## the aqueous equilibrium [Cu(H2O)6]²⁺ + C7H5O2⁻ ⇌ [Cu(C7H5O2)(H2O)5]⁺ + H2O, ligand, in any protonation state: benzoate
r2SCAN-D4/SMD//B3LYP-D4 with no outer waters results
remark: the same calculation in ωB97M-V/SMD missed its lab check; the method's mean absolute error on like measurements is 8.8 log units
log K for binding at 25 °C: 11.1

## fluorine-terminated m-HfO2(001) with a bridging F density of 7.6 nm⁻², surface Hf atom (bonded to 4 O and 2 F; 1.1 Å below the surface's top heavy atom; one of 4 alike)
PBEsol ΔSCF on r2SCAN+rVV10 geometries results
remark: its lab check passed, but had no case like this; one of several forms of this termination; the surface is metastable, as it has a lower form; less sure for a transition metal in a compound
Hf 4f7/2 CLS relative to the substrate component: 0.19 eV

## polar orthorhombic (Pca21) HfO2 with Si on 6.25% of the cation sites and uncompensated vacancies on 3.12% of the O sites, stress-free, one quasi-random Hf30Si2O62 cell
r2SCAN+rVV10 results
remark: not checked against measurements
mean static dielectric constant at fixed strain: 21.9
tr(ε∞)/3: 5.00
static dielectric constant along the long a axis at fixed strain: 18.9
static dielectric tensor component ε22 at constant strain: 23.9
static dielectric constant along the polar c axis at fixed strain: 22.9

## hydroxylated wurtzite ZnO(0001) with 5.6 bridging OH/nm², reaction O-ZnEt* + O3 → O-Zn(CH2CH2-OOOH)* (oxidant's insertion; following O-H* + ZnEt2 → O-ZnEt* + C2H6; the grafted Zn is bonded to one O and one OH of the surface), 1.08 nm² cell
transition-state theory on RPBE//r2SCAN+rVV10 results
remark: not checked against measurements; a higher saddle may lie on the way; a spin crossing wasn't calculated; an electron probably moves on adsorption; its electronic state is in doubt; one determinant describes ozone poorly; the polar slab has an unscreened field; the surface has already gained unpaired spins
log₁₀ of the first-order rate constant for reaction from the adsorbed state, in s⁻¹, at 100 °C: 6.4
log₁₀ of the first-order rate constant for reaction from the adsorbed state, in s⁻¹, at 200 °C: 7.8
log₁₀ of the first-order rate constant for reaction from the adsorbed state, in s⁻¹, at 300 °C: 8.8
log₁₀ of the first-order rate constant for reaction from the adsorbed state, in s⁻¹, at 400 °C: 9.4

## 5-atom Mo cluster on bare CoSi2(111), ending in a Si-Co-Si trilayer, lowest flat-lying form
r2SCAN+rVV10 results
remark: the flat form isn't level
r_min(Mo-Mo) within the cluster: 2.24 Å
nearest-neighbor distance to a surface Si atom: 2.43 Å
Σq_Bader over the cluster atoms: 1.19 e
net spin magnetisation of the cluster by Hirshfeld partitioning: 0.4 μB
binding energy of the cluster to the surface, relative to the free cluster in the same frozen geometry (positive if bound): 18.73 eV

## surface reaction CH3CH_ads → CH3C_ads + H_ads on single-crystal W(110)
harmonic transition-state theory on RPBE//rev-vdW-DF2 results
log10 kb (s⁻¹ per site, unit coverages) at 300 °C: 2.1

## surface-hydroxylated (0001) α-Al2O3 (areal density of bridging OH = 15.3 nm⁻²), Cl atom (bonded to Zr; accepting an H bond from O; one of 4 alike) of intact adsorbed ZrCl4, coverage 0.73 per nm²
HSE06 ΔSCF on r2SCAN+rVV10 geometries results
remark: not checked against measurements
Cl 2p3/2 XPS chemical shift referenced to the Cl atom bonded to Zr in the free ZrCl4 molecule: -3.96 eV

## zinc blende gallium arsenide in F-43m, point defect K_Ga, charge -2, K relaxed off the site, no free-carrier scattering, 1e20 defects/cm³
HSE06 (partly with r2SCAN force constants) + T-matrix and Boltzmann transport results
remark: the same calculation in r2SCAN missed its lab check on dopants that give free carriers; from a small supercell, whose images affect the defect strongly; rough, as an atom is too loosely held to be harmonic
average mass-only phonon-defect scattering rate at 0.5 THz: 0.0020 ns⁻¹
average mass-only phonon-defect scattering rate at 1 THz: 0.037 ns⁻¹
average mass-only phonon-defect scattering rate at 1.5 THz: 0.25 ns⁻¹
average mass-only phonon-defect scattering rate at 2 THz: 1.6 ns⁻¹
average mass-only phonon-defect scattering rate at 3 THz: 11 ns⁻¹
average mass-only phonon-defect scattering rate at 4 THz: 1.9 ns⁻¹

## BP in F-43m, Si on P's site at the coherent twin boundary on (111), a rotation twin, charge -1
r2SCAN (VASP) results
remark: not checked against measurements; uncertain by about 0.005 eV from the potential step across the fault
dopant segregation energy at the site closest to the fault plane, taken from the side of the polar fault with the lower dopant energy, negative values meaning segregation is favored: -0.051 eV

## the reaction Ru(CH2CHCH2)2(cod)* → Ru(CH2CHCH2)(cod)* + CH2CHCH2* on Ru(0001), cod: 1,5-cyclooctadiene
RPBE//rev-vdW-DF2 results
remark: it probably has a faster way to split; only an estimate, as no saddle converged; the reactant is unbound in this method, so this means little
transition-state energy relative to the adsorbed reactant: 0.44 eV

## pair of neutral Ar and Ti atoms in vacuum, lowest electronic state found, relative to the separate atoms
scalar-relativistic MP2 results
remark: not checked against measurements; less sure, as one determinant describes the pair poorly
E_int at R = 0.6 Å: 518.0 eV

## hydrogen interstitial defect in a-In-Ga-O, In/Ga = 1/2, mean over sites
HSE06 (relaxed in HSE06) + transition-state theory with r2SCAN prefactors results
remark: a learned potential made the glass; not checked against measurements; in r2SCAN it would probably ionise first at some sites; a larger cell would probably lower r2SCAN's barrier at most sites
log10 rate constant (s⁻¹) at 100 °C for transfer of H from metal to oxygen forming OH, lowest-barrier path, charge state -1: -3.0
log10 rate constant (s⁻¹) at 250 °C for transfer of H from metal to oxygen forming OH, lowest-barrier path, charge state -1: 1.7
log10 rate constant (s⁻¹) at 400 °C for transfer of H from metal to oxygen forming OH, lowest-barrier path, charge state -1: 4.3